Simulation summary

Crystal, Case, Method, Remark, ²⁹Si Fermi contact term [MHz], Silicon-29 dipolar hyperfine coupling constant (A∥ − A_iso)/2 [MHz]
4H-carborundum, "P incorporated on the Si sublattice complexed with vanadium incorporated on the Si sublattice, 4H polytype, charge 0, spin 1, on the quasi-cubic site of Si and the quasi-cubic site of Si, about C1 symmetry, nucleus: Si with 4 C at 1.84 to 1.90 Å, 3.09 Å from the atom with the most spin, mean of 2 alike", PBEsol on HSE06 geometries, the isotropic part lacks core polarization, -22.9, -0.89